First-principles data

Calculations on outward O diffusion at Mo3Si(110) (Si-terminated) (areal density 1.5 O atoms/nm², from the strongest binding site no more than 2.15 Å below the surface to the strongest one on it) with r2SCAN+rVV10 on rescaled rev-vdW-DF2 geometries (remark: not checked against measurements) yield an overall electronic energy barrier (w/o ZPVE) of 0.06 eV. Calculations on a shorted capacitor of tetragonal (P4mm) BaTiO3 (001) between Pt(001) electrodes (17 cation planes thick, ending in BaO, at -1% biaxial strain, fcc Pt strained to fit the film, abrupt single-domain model, at the interface that the polarization points toward) with r2SCAN+rVV10 (remark: not checked against measurements) yield a N_contacts/A for Ba(film)–Pt(electrode) of 32.4 per nm², a shortest contact distance between film Ba and electrode Pt atoms of 3.15 angstrom and a mean interfacial bond length between film Ba and electrode Pt of 3.97 angstrom. Calculations on the reaction Ru(tmm)(CO)3 → C7H5O3Ru* + H* (by C-H scission; Ru(tmm)(CO)3 = tricarbonyl(trimethylenemethane)ruthenium) at a full inhibitor layer of bis(dimethylamino)dimethylsilane (bound by SiMe2(NMe2)2 → SiC6H17N2* + ½ H2; 2.0 per nm²) on clean Mo(110) surface (surface cell area 1.54 nm², p = 10 Pa) with transition-state theory on optB88-vdW//r2SCAN+rVV10 (remark: not checked against measurements; an unconfirmed saddle; the inhibitors move aside, over an unknown barrier; with estimated vibrations) yield a log10(k/s⁻¹) from the adsorbed state at 250 °C of 11.4, a log10(k_−1/s⁻¹) for the reverse step at 250 °C of 9.4 and a log10 of the probability of reaction per gas-surface collision at 250 °C of -1.5. With rev-vdW-DF2//r2SCAN+rVV10, we obtain for the reaction O(surface) + F2(g) → 2 F(surface) + 1/2 O2(g) on HfO2 (amorphous, initially bare) after 2-for-1 substitution of F for O at 2.5 O sites per square nanometer (simulation cell with a 1.20 nm² cross-section parallel to the surface) (remark: not checked against measurements; a rebuilt layer, which a real surface needn't reach; one patch of a glass that a learned potential made) a mean energy of reaction for building up this coverage from zero of -5.22 eV. Calculations on Cr substituting for Si in beta-Si3N4 (P6_3/m, hexagonal) (charge 0, spin 1, about Cs symmetry, nucleus: Si with 4 N at 1.73 to 1.74 Å, 2.98 Å from the atom with the most spin) with r2SCAN on HSE06 geometries yield an integrated spin magnetization in the atom's Voronoi volume of 0.006 electrons. Calculations on the gas-phase reaction TaEtCl4 → TaHCl4 + C2H4 with ωB97M-V//PBE0-D3(BJ) (remark: not checked against measurements) yield a ΔH_298K for the reaction of 121.9 kJ/mol, a reaction Gibbs free energy at 298 K and 1 bar of 76 kJ/mol, a reaction Gibbs free energy at 500 K and 1 bar of 44 kJ/mol and a reaction Gibbs free energy at 700 K and 1 bar of 13 kJ/mol. Calculations on B on a lattice site in diamond cubic Si (q = -1, defect density 1×10²⁰ cm⁻³, without phonon-carrier scattering) with r2SCAN + T-matrix and Boltzmann transport (remark: this method missed its lab check on dopants that give free carriers) yield a mean defect-induced phonon scattering rate at 1 THz of 0.014 ns⁻¹, a mean defect-induced phonon scattering rate at 1.5 THz of 0.078 ns⁻¹, a mean defect-induced phonon scattering rate at 2 THz of 0.28 ns⁻¹, a mean defect-induced phonon scattering rate at 3 THz of 2.3 ns⁻¹, a mean defect-induced phonon scattering rate at 4 THz of 18 ns⁻¹ and a mean defect-induced phonon scattering rate at 6 THz of 75 ns⁻¹. With r2SCAN, we obtain for an In atom (neighbours O at 2.07, 2.10, 2.13, 2.18 and 2.29 Å; nearest metal In at 3.13 Å; 2.34 Å from the defect) at an O vacancy (charge +2; the missing O was bonded to 4 In; nearest metals In at 1.8 Å, In at 2.3 Å, In at 2.7 Å, In at 2.7 Å and In at 3.4 Å) in amorphous In-Zn-O with In:Zn = 1:1 (remark: not checked against measurements; a learned potential made the glass; the structure isn't a minimum in HSE06; includes a lasting rearrangement of the glass; without the cell's charged background, about 0.2 eV higher per unit of positive charge; with the core hole its sign may differ) an initial-state ΔBE(In 1s) vs. the In mean in the defect-free film of -0.07 eV and a defect-induced initial-state shift in the In 1s binding energy of the same atom of -0.55 eV. Calculations on the reaction SiH4(g) + Cl* → SiH3* + HCl(g) (exchange with a surface group; the two bonds swap partners) at a surface Ge atom next to Si on Cl/Si(001)-(2×1) (cell cross-section 2.36 nm² parallel to the surface) with ωB97M-V//r2SCAN+rVV10 (remark: not checked against measurements; includes a rearrangement after desorption; other bonds change too) yield a desorption energy of the gaseous product of -0.07 eV. Calculations on one CO molecule in amorphous-phase SiO2 with r2SCAN on r2SCAN+rVV10 geometries (remark: not checked against measurements; a learned potential made the glass) yield a 5-cell median of the bottleneck energy on the easiest permeation path through the glass, relative to the permeant in vacuum of 0.98 eV and an activation energy for diffusion, from the most stable site to the top of the easiest path through the glass (median of 5 cells) of 1.05 eV. With scalar-relativistic r2SCAN, we obtain for an isolated neutral Li–Ca atom pair (lowest state found, a positive value means Ca is the positive end of the dipole) a dipole at 1.3 Å internuclear separation of 4.18 D, a dipole at 1.4 Å internuclear separation of 3.93 D, a dipole at 1.5 Å internuclear separation of 3.66 D, a dipole at 1.6 Å internuclear separation of 3.46 D, a dipole at 1.8 Å internuclear separation of 0.40 D and a dipole at 2 Å internuclear separation of 0.04 D. With r2SCAN, we obtain for the P–O complex (P_Si–O_i) in 4H-SiC (4H polytype, charge -1, on the Si site with 4 C at 1.88 to 1.89 Å, atom: P with 1 O at 1.77 Å and 4 C at 1.88 to 1.92 Å, part of the defect) a ground-state q_Bader(P) of 2.13 e. Calculations on the gas-phase reaction AlH2Cl → AlHCl + H with optB88-vdW//PBE0-D3(BJ) (remark: not checked against measurements) yield a ΔH_298K of reaction of 340.0 kJ/mol. With r2SCAN, we obtain for one added water molecule (whole or as two hydroxyls) in amorphous InGaZnO4 (at a site beside a void where it rests at charge 0 as two hydroxyls, with O bonded to Ga at 1.87 Å, In at 2.23 Å, and O bonded to Zn at 1.99 Å, In at 2.12 Å, Fermi level at the conduction band minimum, against water vapour) (remark: a learned potential made the glass; not checked against measurements, and a related check on crystals missed; without dispersion; one site in one model) an E_f (q = 0) of -1.07 eV. With transition-state theory on rev-vdW-DF2//r2SCAN+rVV10, we obtain for bis(cyclopentadienyl)ruthenium adsorbed on a full inhibitor layer of bis(dimethylamino)dimethylsilane (bound by SiMe2(NMe2)2 → SiC6H17N2* + ½ H2; 1.9 per nm²) on bare Ru(0001) (1.57 nm² cell, gas at 10 Pa) (remark: not checked against measurements; with estimated vibrations) a log₁₀ of the equilibrium fractional surface coverage of the undissociated molecule at 250 °C, reactions excluded of -6.8. Calculations on the gas-phase reaction MoCl4(PMe3)2 + NH3 → MoCl3(NH2)(PMe3)2 + HCl with transition-state theory on ωB97M(2)//PBE0-D3(BJ) (remark: not checked against measurements; a lower saddle may have been missed; the barrier from the reactants' complex may be much higher) yield a log10 of the pseudo-first-order rate constant in s⁻¹ at 100 Pa of co-reactant and 200 °C of -5.4, a log10 of the pseudo-first-order rate constant in s⁻¹ at 100 Pa of co-reactant and 300 °C of -4.2 and a log10 of the pseudo-first-order rate constant in s⁻¹ at 100 Pa of co-reactant and 400 °C of -3.4. Calculations on the surface reaction CH3CHCH* → CH2CHCH* + H* on the Ni-terminated δ-Ni2Si(100) surface (axes b < a < c) with RPBE//rev-vdW-DF2 (remark: not checked against measurements) yield a reaction energy relative to isolated adsorbed species, without coadsorbate interactions of 0.56 eV. With a mean-field microkinetic model on RPBE//rev-vdW-DF2 (worse than guessing on published processes), we obtain for thermal ALD of CoAl on Al/Co-terminated CoAl(110) from CoCp(CO)2, then Al(CH3CH(CH2)CH3)3 (doses: 10 Pa for 2 s then 100 Pa for 10 s, with 5 s purges) (remark: this model missed its lab check; the model has no sink for the precursor's carbon, so any that stays limits growth; no growth of CoAl, with solid C favoured; that may be false, as this functional puts deposition too far uphill) a net Al atom uptake per ALD cycle at 100 °C of 0.00 atoms/nm², a net Co atom uptake per ALD cycle at 100 °C of 0.00 atoms/nm², a net Al atom uptake per ALD cycle at 200 °C of 0.00 atoms/nm², a net Co atom uptake per ALD cycle at 200 °C of 0.00 atoms/nm², a net Al atom uptake per ALD cycle at 300 °C of 0.00 atoms/nm² and a net Co atom uptake per ALD cycle at 300 °C of 0.00 atoms/nm². Calculations on Au in an interstitial position in bixbyite In2O3 (μi = μi(pure element) for every species) with r2SCAN with HSE06 band edges (remark: a lower state may be missing; not checked against measurements) yield a defect formation energy E^f for a mid-gap Fermi level of 3.22 eV and an energetically most favorable charge state, Fermi level halfway between VBM and CBM of 1 e. Calculations on polar orthorhombic ZrO2 (space group 29) with cation-site Sc at 6.25% and compensating O vacancies on 1.56% of the O sublattice ((001) film, +1% biaxial strain, Zr30Sc2O63 SQS cell, homogeneous polarization switching via the tetragonal phase) with HSE06 on r2SCAN+rVV10 geometries yield a computed bandgap (at the transition state) of 5.37 eV. Calculations on the gas-phase reaction MgBr2 → MgBr + Br with ωB97M(2)//PBE0-D3(BJ) (remark: not checked against measurements) yield a bond dissociation enthalpy (BDE) at 298 K of 388.9 kJ/mol. Calculations on the 12.7° [110] (-6 6 7)/(-7 7 5) asymmetric tilt grain boundary in CsCl-type RuAl with r2SCAN + Landauer transport (remark: this method missed its lab check on pure metals' clean boundaries; a form of nearly equal energy has another resistance; may not be converged) yield a specific resistance (resistance × area) of 0.705 fΩ m², a mean electron reflection probability of 49.4 % and a specific Landauer conductance (per unit area) of 0.7013 ×10¹⁵ S/m². Calculations on Co_2 on clean Ta-terminated θ-TaN(0001) (most favorable adsorption geometry found, cluster unreacted with the surface) with r2SCAN+rVV10 (remark: this method missed its lab check; the program warned about an electronic state; the slab's magnetism may be an artefact; its magnetic state differs between methods) yield an Eb/n relative to isolated adatoms (positive = attractive) of -0.05 eV, an energy required to detach a single atom from the cluster onto the bare surface as an isolated adatom of -0.10 eV and an average energy per atom needed to remove all atoms of the cluster from the surface to vacuum as free atoms of 4.74 eV. Calculations on the aqueous equilibrium [Al(H2O)6]³⁺ + SO4²⁻ ⇌ [Al(SO4)(H2O)5]⁺ + H2O (ligand, in any protonation state: sulfate) with ωB97M-V/SMD//B3LYP-D4 with 12 explicit outer waters plus a DLPNO-CCSD(T) correction found without them (remark: the same calculation in ωB97M-V/SMD missed its lab check; the method's mean absolute error on like measurements is 2.3 log units) yield a log stability constant (log₁₀ K) at 25 °C of 5.1. With CCSD(T) with measured sublimation enthalpies and rev-vdW-DF2's formation energy of the solid, we obtain for the reaction Ti(N(CH3)2)3Cp(g) + 13/2 [AlH(CH3)2]2(g) → Al3Ti(s) + Al(CH3)2Cp(g) + 9 Al(CH3)3(g) + 3 HCN(g) + 19/2 H2(g) a heat of reaction at 298 K (ΔH) of 8.80 eV. Calculations on dissociative electron attachment to gas-phase SbH2(SiH3) yielding SbH(SiH3)⁻ + H with CCSD(T)//ωB97X-D3(BJ) (remark: not checked against measurements) yield a thermochemical onset at 0 K of 1.02 eV. Calculations on gas-phase formation of the bare Li⁺ ion via e⁻ + Li(OH) → Li⁺ + OH + 2e⁻ with r2SCAN-D4//ωB97X-D3(BJ) (remark: not checked against measurements) yield a thermochemical onset at 0 K of 9.56 eV. Calculations on the gas-phase reaction Mo(acac)3 + NH3 → Mo(NH2)(acac)2 + Hacac (acac: acetylacetonato) with transition-state theory on ωB97M-V//PBE0-D3(BJ) (remark: not checked against measurements; the saddle lies below the separated products; the barrier from the reactants' complex may be much higher) yield a log10 of the pseudo-first-order rate constant in s⁻¹ at 100 Pa of co-reactant and 200 °C of -11.7, a log10 of the pseudo-first-order rate constant in s⁻¹ at 100 Pa of co-reactant and 300 °C of -9.1 and a log10 of the pseudo-first-order rate constant in s⁻¹ at 100 Pa of co-reactant and 400 °C of -7.3. With ωB97M-V/SMD//B3LYP-D4, we obtain for the second intermediate in the aqueous cleavage of the Si-O bond of Si(NH2)3-OSiH3 (a cluster model of silicon oxynitride) by water (helped by H3PO4) (3 further explicit waters, etchant at 1 mol/L, associative path; at this point: adduct) a Wiberg bond index (WBI) for the Si-O bond to the departing group of 0.62, a net atomic charge of the silicon centre from intrinsic atomic orbitals of 1.79 e and a q_IAO(leaving O) of -1.03 e. Calculations on a shorted capacitor of wurtzite Ga0.67Sc0.33N (0001) between N-ended TaN(111) electrodes (8 cation planes thick, ordered alloy with zigzag chains of the rarer cation, rock-salt TaN strained to fit the film, abrupt single-domain model, at the interface that the polarization points away from) with r2SCAN+rVV10 (remark: not checked against measurements; the electrode is strained by up to 6.5%; an electrode reconstructed) yield an out-of-plane separation Δz between the film's outermost cations and the electrode's terminating plane of 2.93 angstrom, an intralayer buckling of the electrode's 1st layer of 0.22 angstrom, an area-normalized Bader charge of the adjacent half-electrode of 1.56 e/nm², an average net Bader charge of the outermost N in the film of -1.64 e and a maximum protrusion of film nitrogen beyond the film's outermost cations of 0.73 angstrom. Calculations on regular In-O bonding site near the all-amorphous interface of Al2O3 on InGaZn4O7 (2.0 Å into the amorphous InGaZn4O7 from interface 2, total charge 0, reaction: among the atoms of In-O + HF, a step that breaks In-O, Zn-F, Zn-O, Zn-O, O-H and Al-O and forms In-F, Zn-O, Zn-O, Zn-F, O-Al, Al-O and O-H) with r2SCAN+rVV10 (remark: one path at one site in one model; not checked against measurements) yield an energy change of the reaction (products minus reactants) of -0.51 eV. With PBEsol ΔSCF on r2SCAN+rVV10 geometries, we obtain for a Si atom (bonded to 2 Cl, and to 3 Rh of the surface) of intact adsorbed SiCl2 on clean Rh(111) surface (coverage = 1.01/nm2) (remark: its lab check passed, but had no case like this; at best metastable, as a reacted form is lower) a Si 2p3/2 core-level binding energy relative to EF (calibrated against one experimental peak) of 100.36 eV.